1. cubic CaHfO$_{3}$ (#221), in the CaTiO$_{3}$ lattice: vdW-DF harmonic mean of the directional hole effective masses 1.186 m0